Within binary-encounter-Bethe (BEB) theory on Hartree-Fock orbitals with an ωB97M-V threshold, gaseous cyclopentanone (remark: not checked against measurements) is found to have an electron-impact ionisation rate coefficient for Maxwellian electrons at kT = 2 eV of 1.9e-16 m³/s, an electron-impact ionisation rate coefficient for Maxwellian electrons at kT = 3 eV of 1.7e-15 m³/s, an electron-impact ionisation rate coefficient for Maxwellian electrons at kT = 5 eV of 1.3e-14 m³/s and an electron-impact ionisation rate coefficient for Maxwellian electrons at kT = 10 eV of 7.4e-14 m³/s.
Within ωB97X-D3(BJ), gaseous TaO (name: tantalum monoxide) is found to have a vibrational zero-point energy of 0.067 eV and a harmonic frequency of 1077 1/cm.
Within transition-state theory on HSE06-D3(BJ)//r²SCAN+rVV10, the reaction O-H* + Ru(EtCp)2 → O-Ru(EtCp)* + EtCpH (Ru(EtCp)2 = bis(ethylcyclopentadienyl)ruthenium) at a full inhibitor layer of ethanol (bound by EtOH + OH* → C2H5O* + H2O; 4.5 per nm²), less one molecule per cell, on m-ZrO2(-111) hydroxylated with 4.5 bridging OH nm⁻² (1.33 nm² cell, gas at 10 Pa) (remark: not checked against measurements; with estimated vibrations) is found to have an Arrhenius activation energy at 250 °C, relative to the adsorbed state of 2.43 eV, a log10 of the first-order rate constant for reaction of the adsorbed species, in s⁻¹, at 250 °C of -10.9, a log10 of the reverse rate constant in s⁻¹ at 250 °C of 8.7, an Ea,des of the gaseous product at 250 °C (Arrhenius) of 0.88 eV, a log10(k_des/s⁻¹) of the gaseous product at 250 °C of 11.5 and a log10 of the reactive sticking coefficient at 250 °C of -20.5.
A H interstitial in AlSc (space group Pm-3m) (under 1 bar of H2, if no compound forms) was studied in RPBE on rescaled r²SCAN geometries (remark: not checked against measurements), where its log₁₀ solubility of H (H/host atomic ratio) at 100 °C equals -8.0, its log₁₀ solubility of H (H/host atomic ratio) at 400 °C equals -5.8 and its log₁₀ solubility of H (H/host atomic ratio) at 800 °C equals -4.7.
Na on B's site in cubic BAs (space group F-43m) was studied in DD-RSH-CAM (remark: not converged with the cell's size), where its donor level (0/+) above Ev equals 0.40 eV, its donor level (0/+) below Ec equals 1.40 eV, its acceptor level (-/0) above Ev equals 1.06 eV and its acceptor level (-/0) below Ec equals 0.73 eV.
Within ωB97M-V//r²SCAN+rVV10, the reaction O-H* + Mo(MeCp)(CO)2(NO) → O-Mo(CO)2(NO)* + MeCpH (Mo(MeCp)(CO)2(NO) = dicarbonyl(methylcyclopentadienyl)(nitrosyl)molybdenum) on amorphous SiO2 with 4.1×10¹⁴ OH/cm² (1.45 nm² cell) (remark: not checked against measurements; one patch of a glass that a learned potential made; the slab has a lower form) is found to have a final-state energy with products adsorbed, relative to reactants at infinite separation of -0.40 eV, an E(separated products) − E(separated reactants) of 0.63 eV and an energy of desorption of the volatile product of 1.04 eV.
Within HSE06 at r²SCAN's lattice, the O–Hf complex (O(i)–Hf(In)) in GaInO4Zn (space group P2/m) (Ga and Zn ordered in rows, charge +1, C1 but nearly Cs symmetry, local vibrational mode: the only one, mainly a stretch of O-O) (remark: its lab check passed, but had no case like this) is found to have a harmonic frequency of 1070 1/cm.
Within r²SCAN-D4//ωB97X-D3(BJ), gaseous Te(NH2) (name: amidotellurium) (remark: not checked against measurements) is found to have an ionisation energy (vertical) of 8.12 eV, a vertical electron affinity EA_v of 1.09 eV, an adiabatic electron affinity EA_ad of 1.50 eV and an anion vertical electron detachment energy (VEDE) of 1.58 eV.
Within HSE06, V_Si near the interface of a pseudomorphic Si0.75Ge0.25 epilayer on Si(001) (4.8 Å into the Si0.75Ge0.25 from interface 1, at a site bonded to 4 Si) (remark: one site in one model; shallow levels aren't counted; a nearby site is lower; a lower state of another sort isn't counted; includes a wider rearrangement of the stack) is found to have a stable defect charge at EF − EV = 0, with EV that of Si0.75Ge0.25 of 0.00 e and a stable charge state at the CBM of Si0.75Ge0.25 of -2 e.
Within rev-vdW-DF2, an antiparallel bilayer of PtS2 sliding from AbC AcB to AbC BaC stacking (under a vertical pressure of 1 GPa, sites lettered from the bottom, anions in capitals) (remark: not checked against measurements; sensitive to the choice of valence shells) is found to have a potential energy barrier for sliding one layer over the other of 34.49 meV per unit cell, an area-normalized sliding barrier of 3.166 meV Å⁻² and an interlayer shear strength of 781 MPa.
Within a collision-limit estimate on CCSD(T)//PBE0-D3(BJ), the gas-phase reaction [Sc(OMe)3]2 → 2 Sc(OMe)3 (remark: not checked against measurements) is found to have an upper-limit estimate of log10(k∞ / s⁻¹) at T = 200 °C of -10.2, an upper-limit estimate of log10(k∞ / s⁻¹) at T = 300 °C of -4.8 and an upper-limit estimate of log10(k∞ / s⁻¹) at T = 400 °C of -1.0.
Within r²SCAN on HSE06 geometries, the O self-interstitial in bixbyite In2O3 (charge +1, spin 1/2, about C1 symmetry, nucleus: In with 6 O at 2.16 to 2.23 Å, 4.69 Å from the atom with the most spin) (remark: the isotropic part lacks core polarization) is found to have a ¹¹⁵In isotropic hyperfine constant of -7.77 MHz and a ¹¹⁵In dipolar hyperfine coupling T (A∥ = A_iso + 2T) of 0.60 MHz.
The vacancy–Cd complex (V(N)–Cd(Ga)) in GaN (net spin 0 μB at charge +2 and 1 μB at charge +1) was studied in HISS (remark: one charge is never the lowest (negative U); such values missed their lab check), where its vertical emission energy for radiative capture of an electron by the defect in charge state +2 equals 1.95 eV, its E_abs for electron photoemission to the conduction band from q = +1 (vertical) equals 3.83 eV, its vertical optical emission energy, defect to valence band, charge +1 before capture equals 0.23 eV and its vertical optical ionization energy, hole to the valence band, initial charge state +2 equals 2.11 eV.
Si lattice sites left vacant at random in Si2Zr (space group Cmcm) (2.9 per 100 lattice sites, or 4% of the Si sites) was studied in PBEsol, where its typical nearest-neighbor distance d(Zr–Zr) equals 3.51 Å, its typical interatomic distance from zirconium to the closest silicon atom equals 2.68 Å and its typical nearest-neighbor distance d(Si–Si) equals 2.48 Å.
Within RPBE, a 2-atom Rh cluster on bare C54-TiSi2(001) (lowest form found, including any reaction with the surface) (remark: the same calculation in r2SCAN+rVV10 missed its lab check; may include a change of the surface itself; it reacts with the surface, and a lower structure may well be missing; the thin slab distorts; the surface is metastable, as it has a lower form) is found to have an average adatom–adatom binding energy per atom of the cluster, isolated-adatom reference (positive = attractive) of -0.36 eV.
monoclinic ZrO2 of space group P21/c doped with Gd (6.25% of cation sites) and Si (3.12% of cation sites), compensated by vacancies on 1.56% of O sites (stress-free, one quasi-random Zr29Gd2SiO63 cell) was studied in r²SCAN (remark: not checked against measurements), where its E − E_Pca2_1 equals -36.0 meV per formula unit.
aqueous-phase Ge–O bond scission in the GeO2 cluster model Ge(OH)3-OGe(OH)3 by HO2⁻ without O–O cleavage in the anion (3 further explicit waters, etchant at 1 mol/L, associative path) was studied in LC-ωPBE-D3(BJ)/SMD//B3LYP-D4 (remark: this method missed its lab check), where its maximum Gibbs energy rise from the reactants or any minimum to a later transition state at 25 °C equals 43.4 kJ/mol and its log10 of the pseudo-first-order Eyring rate constant per bond in s⁻¹ at 25 °C and 1 mol/L etchant equals 5.2.
An O atom (bonded to 1 H at 0.98 Å, 1 Zn at 1.97 Å and 1 In at 2.14 Å; bonded to the added H; 1.7 Å into the amorphous In3GaZn2O8 from the interface) at an O vacancy with added 2 H (charge +2; 2.0 Å into the amorphous In3GaZn2O8 from the interface) in a stack of a-Al2O3 on a-In3GaZn2O8 was studied in PBEsol ΔSCF on HSE06 geometries (remark: atoms' shifts narrowly missed their lab check; one small model of the interface; includes a wider rearrangement of the stack; the passivant doesn't stay bonded at the defect), where its ΔEB(O 1s) relative to the same atom in the defect-free system equals 1.71 eV, its initial-state O 1s binding energy shift relative to the same atom in the defect-free structure equals 1.07 eV and its O 1s ΔBE, final-state part (with defect minus without, same atom) equals 0.64 eV.
a single Cu atom adsorbed on a pseudomorphic Ir bilayer on Rh(111) was studied in PBEsol (remark: the added element's arrangement is assumed), where its d_min(adatom–Ir) at the saddle point of the lowest-energy hopping path equals 2.42 Å, its elevation above the unadsorbed surface's outermost atom at the activated state of the easiest hop equals 1.98 Å, its Bader charge in the transition state (TS) of the easiest hop equals 0.27 e and its absolute Hirshfeld spin moment of the adatom at the saddle point of the easiest hop equals 0.00 μ_B.
the wurtzite polymorph of Al0.75Sc0.25N with P substituting for 8.33 of every 100 anions (stress-free, one quasi-random Al36Sc12P4N44 cell) was studied in LDA, where its static dielectric constant perpendicular to c at fixed strain equals 10.61 and its static dielectric constant parallel to c at constant strain, ε∥^S equals 15.27.
Within ωB97X-D3(BJ), the product complex for the gas-phase abstraction reaction MoCl5 + SiCl3 → MoCl4 + SiCl4 (triplet) is found to have a length of the Mo–Cl bond that is cleaved in the reaction of 2.82 Å, a Mayer bond order for the molybdenum–chlorine bond that undergoes cleavage in the reaction of 0.27, a distance between the Si and Cl atoms that become bonded in the reaction of 2.06 Å and a Mayer bond index of the Si-Cl bond that the reaction creates of 1.07.
Within ωB97M-V/SMD//B3LYP-D4, the intermediate in the aqueous oxidation of the Si-H bond of Si(BH3⁻)(SiH3)(OH)-H (a cluster model of silicon with boron) by HO2⁻ (3 further explicit waters, etchant at 1 mol/L, multistep oxidation; at this point: adduct) (remark: continuum solvation is poor at so high a charge) is found to have a Si-H Wiberg bond order (bond to the leaving group) of 0.88, an IAO partial charge of the central Si of 0.80 e and an IAO charge on the leaving H of -0.20 e.
a periodic (001) heterostructure of alternating SrTiO3 and BaTiO3 perovskite layers (1 and 3 cation planes in turn, stress-free, space group Cm, pseudocubic axes a ≤ b, single domain at 0 K and fixed strain) was studied in r²SCAN+rVV10 with PBEsol's Born charges and ε∞ (remark: this method missed its lab check; functionals disagree over twofold along one direction; the cell is polar, so this may be a frozen ferroelectric's response; omits the quantum motion that keeps real SrTiO3 non-polar), where its smallest eigenvalue of the static dielectric tensor equals 38.8, its median eigenvalue of the static permittivity tensor εs equals 76.7 and its max. principal static k-value equals 88.6.
The reaction C5H13O2Si* + H2 → C5H14O2Si + H* at a full inhibitor layer of trimethoxy(propyl)silane (bound by Si(nPr)(OMe)3 → SiC5H13O2* + CH3O*; 1.7 per nm²) on bare TiN(100) (1.78 nm² cell) was studied in r²SCAN+rVV10 (remark: this method missed its lab check on layers' densities and losses; a higher saddle may lie on the way), where its transition-state energy relative to the separated reactants equals 1.68 eV.